Simulation summary

## elementary step CH3C(CH2)OH* + O* → CH3C(CH)OH* + OH* on Ru(0001)
r2SCAN+rVV10//rev-vdW-DF2 results
remark: the same calculation in rev-vdW-DF2 missed its lab check
ETS − EIS, with the reactants adsorbed separately as the initial state: 1.45 eV

## In-Zn-O in the amorphous phase (In:Zn at. ratio 1:1), melt-quench model no. 1, without defects
LAK ΔSCF on r2SCAN geometries results
remark: such values missed their lab check; a learned potential made the glass
shift in mean XPS binding energy difference (O 1s − In 3d), referenced to crystalline In2O3: 0.00 eV
shift in mean XPS binding energy difference (O 1s − Zn 2p), referenced to crystalline ZnO: -0.55 eV

## substrate-free ZrO2 film 5 cation layers thick, cut parallel to the (111) plane of the monoclinic P21/c crystal, each surface carrying 1 added HCl per 49 Å²
r2SCAN+rVV10 results
remark: not checked against measurements
longitudinal surface stress along the 7.33 Å edge of the surface cell (negative if compressive): 3.96 N/m
surface stress f⊥ (perpendicular to the 7.33 Å cell edge, positive for tension): 0.77 N/m
magnitude of the shear component of the surface stress along the 7.33 Å axis: 0.96 N/m

## bixbyite In2O3 [Ia-3], Sr on In's site, S6-symmetric In site, charge -1, no free-carrier scattering, 1e20 defects/cm³
HSE06 (partly with r2SCAN force constants) + T-matrix and Boltzmann transport results
remark: the same calculation in r2SCAN missed its lab check on dopants that give free carriers; the defect's scattering is probably a little low
κL (300 K, defect IFC perturbation only): 11.4 W/m·K

## one Cu atom on substrate-free monolayer 1H-MoTe2 with an isolated O_Te point defect in the top Te sublayer
r2SCAN+rVV10 results
remark: this method missed its lab check
−ΔE_ads at the most stable site, relative to the free atom: 1.86 eV
ETS (through-sheet penetration, free atom = 0): -1.10 eV
most favourable site energy per Cu atom relative to bulk Cu: 2.28 eV
transition-state energy for passing through the sheet, relative to bulk Cu: 3.04 eV
energy at the most stable site relative to an adatom on the pristine sheet: -0.10 eV
transition-state energy for passing through the sheet, relative to an adatom on the pristine sheet: 0.66 eV

## fluorine-passivated Si(100)-2×1 surface with one fluorine atom on each dimer atom, etch step (*Si)2(*SiF)SiF + H2O(g) + H2O(g) → (*Si)2(*SiF)Si(OH) + HF(g) + H2O(g) (H2O replacing F, with a second H2O as the proton's relay), lateral cell size: 1.18 nm²
HSE06-D3(BJ)//r2SCAN+rVV10 with a CCSD(T) cluster correction results
remark: not checked against measurements
co-adsorption energy of the two reactant molecules (negative if bound): -1.00 eV
reaction energy ΔEr (free reactants → free products): 0.27 eV
energy of reaction from infinitely separated reactants to surface-bound products prior to desorption: -0.67 eV
product desorption energy (total for both gas molecules): 0.94 eV

## β-silicon nitride, Ta_i, lowest-energy configuration for each charge state
DD-r2SCAN results
remark: not checked against measurements
(+1/0) level relative to the valence band maximum: 4.42 eV
pressure coefficient of ε(+1/0) − EV: 0 meV/GPa
pressure coefficient of the (+1/0) transition level relative to the conduction band, as depth below the CBM: 14 meV/GPa

## amorphous Ga-Zn oxide (Ga:Zn = 2:1), O atom (bonded to 3 Ga; 2.67 Å from the defect) at an O vacancy (charge 0; the missing O was bonded to 3 Ga; nearest metals Ga at 1.4 Å, Ga at 1.6 Å, Ga at 2.3 Å, Ga at 3.4 Å and Zn at 3.4 Å)
HSE06 on r2SCAN geometries results
remark: such values missed their lab check; a learned potential made the glass
C_Q (e²qQ/h) of ¹⁷O: 5.89 MHz

## the gas-phase reaction Ge(OAc)2 → Ge(OAc) + OAc
a collision-limit estimate on ωB97M-V//PBE0-D3(BJ) results
remark: not checked against measurements
log10 k∞ (s⁻¹), upper bound, 200 °C: -25.8
log10 k∞ (s⁻¹), upper bound, 300 °C: -17.8
log10 k∞ (s⁻¹), upper bound, 400 °C: -12.3

## gaseous Pd(OH)⁺, triplet, cation of: hydroxopalladium
PBE0-D3(BJ)//ωB97X-D3(BJ) results
remark: the singlet is spin-contaminated, so the true gap is probably about twice this
singlet–triplet splitting ΔEST (singlet minus triplet, no ZPE): 0.21 eV

## Nb3Be2 [P4/mbm, #127], (110)-oriented single crystal, current in the (110) plane at 90° to [001], completely diffuse boundary scattering at the surfaces
r2SCAN + a Boltzmann size-effect model results
remark: not checked against measurements; its bulk resistivity comes from a calculation that missed its lab check
ρ(295 K) of a square wire, w = h = 5 nm: 65.5 μΩ cm
ρ(295 K) of a square wire, w = h = 10 nm: 56.4 μΩ cm
ρ(295 K) of a square wire, w = h = 20 nm: 52.1 μΩ cm

## wurtzite Al0.83Sc0.17N with Y on 16.7% of the cation sites, stress-free, one quasi-random Al32Sc8Y8N48 cell
hybrid DFT (HSE06) results
remark: the same calculation in r2SCAN+rVV10 missed its lab check
thickness-mode electromechanical coupling coefficient kt²: 17.0 %